| Formula | System | Theory | Remark | Result |
|---|---|---|---|---|
| non-crystalline Ta$_2$O$_5$ with 4.7 surface OH groups per square nanometer | reaction O-H* + HfCp2Cl2 → O-Hf(C5H5)2Cl* + HCl (HfCp2Cl2 = dichlorobis(cyclopentadienyl)hafnium), supercell area of 1.27 nm² | optB88-vdW//r²SCAN+rVV10 | not checked against measurements; one patch of a glass that a learned potential made; the slab has a lower form | reaction energy (from the separated reactants to the adsorbed products) -1.11 eV; reaction energy (from the separated reactants to the separated products) -0.65 eV; reaction energy (from the separated reactants to the separated products, with the surface annealed) -0.79 eV; desorption energy of the gaseous product 0.46 eV |
| wurtzite gallium nitride | interstitial W atom | r2SCAN | - | Bader charge of the W atom (defect charge +5) 2.14 e; Bader charge of the W atom (defect charge +4) 1.80 e; Bader charge of the W atom (defect charge +2) 1.59 e; Bader charge of the W atom (defect charge 0) 1.28 e |
| the aqueous cleavage of the Ge-N bond of Ge(OH)3-NH2 (a cluster model of the oxidised surface of a nitride of Ge) by water | 3 further explicit waters, in pure water, associative path | ωB97M-V/SMD//B3LYP-D4 | this method missed its lab check | gas-phase electronic part of the Gibbs energy barrier at 25 °C -8.2 kJ/mol; continuum solvation part of the Gibbs energy barrier at 25 °C -0.1 kJ/mol; zero-point part of the Gibbs energy barrier at 25 °C 6.0 kJ/mol; thermal enthalpy part of the Gibbs energy barrier at 25 °C -4.4 kJ/mol; entropic (-TΔS) part of the Gibbs energy barrier at 25 °C 51.5 kJ/mol |
| Nb(110) with 0.8 F/nm² on the terrace | etch step *NbF3 + *F → NbF4(g) (the Nb is an adatom, and takes F from the terrace), cell area 1.23 nm² | transition-state theory on rev-vdW-DF2//r²SCAN+rVV10 | not checked against measurements; a higher saddle may lie on the way; the products lie above the transition state | log10 of the rate constant of crossing the barrier in s⁻¹ (25 °C) 4.4; log10 of the rate constant of crossing the barrier in s⁻¹ (250 °C) 8.4; log10 of the rate constant of crossing the barrier in s⁻¹ (600 °C) 10.5 |